Simulation summary

Compound & System & Functional & Remark & Result \\
\hline
amorphous In-Ga-Zn oxide (In:Ga:Zn = 1:4:1) & O atom (neighbours Ga at 1.86 Å (which has 4 O), Ga at 1.96 Å (3 O), In at 2.14 Å (6 O); 2.28 Å from the defect) at an O vacancy (charge 0; the missing O was bonded to 3 Ga; nearest metals Ga at 1.2 Å, Ga at 1.7 Å, Ga at 3.0 Å, Zn at 3.1 Å and Ga at 3.5 Å) & HSE06 ΔSCF on r²SCAN geometries & not checked against measurements; a learned potential made the glass & ΔBE(O 1s) relative to the O mean in the defect-free film 0.18 eV \\
the aqueous cleavage of the Si-H bond of SiF3-H by HF2⁻ with NH4⁺ & 3 further explicit waters, etchant at 1 mol/L, its parts already together, associative path & ωB97M-V/C-PCM//B3LYP-D4 & this method missed its lab check; rough, as its top isn't a saddle & Δ‡G at 25 °C (greatest increase from the reactants or any preceding local minimum) 36.6 kJ mol⁻¹; log10 of the Eyring rate constant per bond (s⁻¹) at 25 °C and 1 M preassociated etchant 6.4 \\
amorphous In-Ga-Zn oxide (In:Ga:Zn = 1:2:1) & Zn atom (bonded to 5 O at 2.00 to 2.14 Å), defect-free, quenched sample 6 & r²SCAN & such values missed their lab check; a learned potential made the glass & ⁶⁷Zn NQCC (C_Q) 22.4 MHz; ηQ 0.56 \\
a Si dangling bond (backed by three Si) near the interface of HfO2 on Si(001) & 0.7 Å into the Si from interface 2, the lower (001) face of Si against HfO2, total charge 0, reaction: Si-Cl + H2O → Si-OH + HCl & HSE06 & one path at one site in one model; an end point may not be fully relaxed; the path dips below its end; not checked against measurements & energy of the final state with respect to the neutral passivated site alone and a free H2O molecule 0.32 eV \\